Computed values

Q: What does SevenNet-l3i5+D3(BJ) (machine-learned potential) give for Ta3NbO6 (P-1)?
A: The volume is 13.7 Å³ per atom.

Task: estimate the LDA result for the P$_{O}$ defect in α-PbO2-type GeO$_{2}$ (1 out of 16) (remark: doubtful: it includes the strain energy of another functional's geometry).
Answer: substitution energy 6.96 eV

Task: estimate the HSE06 result for a (11$\bar{2}$0) slab of Ge$_{2}$STe (#160) (8.0 Å thick).
Answer: theoretical band gap 1.17 eV

Q: What does r2SCAN give for a (100) slab of BaSr$_{2}$Zn$_{4}$ (#71) (11.0 Å thick)?
A: The density of states within about 0.2 eV of the Fermi level is 0.904 states/eV per atom.